Simulation summary

- the gas-phase silylation Ir(acac)(cod) + SiH2Cl2 → Ir(SiHCl2)(cod) + Hacac, Hacac: acetylacetone (enol), acac: acetylacetonate, cod: 1,5-cyclooctadiene: transition-state theory with Eckart tunneling on ωB97M-V//ωB97X-D3(BJ) (remark: not checked against measurements) high-pressure-limit log₁₀(reaction efficiency per collision) at 100 °C -12.9, high-pressure-limit log₁₀(reaction efficiency per collision) at 200 °C -10.4, high-pressure-limit log₁₀(reaction efficiency per collision) at 300 °C -9.5, high-pressure-limit log₁₀(reaction efficiency per collision) at 400 °C -8.9